Computed values

trigonal BaCoIO6 (P312, No. 149)
functional: r2SCAN, for one domain at 0 K
size of the longitudinal piezoelectric coefficient d along c: 0.0 pC/N

hexagonal samarium silver tin sulfide (Sm3AgSnS7) (P63, No. 173)
functional: r2SCAN, for one domain at 0 K
size of the longitudinal piezoelectric coefficient d along c: 70.2 pC/N